First-principles data

At the r²SCAN+rVV10 with HSE06 band edges level, a Cd self-interstitial in Cd₃BeTe₄ (space group I4̄2m) (remark: further charges may be stable) shows a (+2/+1) thermodynamic transition level above the valence band edge of 1.02 eV, a (+2/+1) thermodynamic transition level below the conduction band edge of 1.05 eV, a (+1/0) thermodynamic transition level above the valence band edge of 1.26 eV and a (+1/0) thermodynamic transition level below the conduction band edge of 0.80 eV.